At the GGA-PBEsol level, $\mathrm{Ag_{Ca}}$ in RbCaH$_{3}$ (Pm$\bar{3}$m) (substituted fraction x = 1/8) shows a cell spin magnetic moment of 1 μ_B and a maximum spin magnetic moment on a single atom of 0.239 μ_B. According to r2SCAN meta-GGA, Ge substituting for As (next to 2 Al and 2 In) in In2AlAs3 (C2221) (1 in 12) has a substitutional energy of 1.8 eV. At the r2SCAN+D3(BJ) level, $\mathrm{P_{As}}$ in Cu$_{3}$AsS$_{2}$Se$_{2}$ (Fmm2) (substituted fraction x = 1/4) shows a substitutional energy of -0.3 eV. At the HISS level, the (10-10) surface of Pt5Ni (P-62m) (8.1 Å film) shows a density of states within about 0.2 eV of the Fermi energy of 0.306 states/eV per atom, a degree of spin polarisation around E$_{F}$ of -59.25 % and a maximum spin magnetic moment on a single atom of 1.007 μ_B.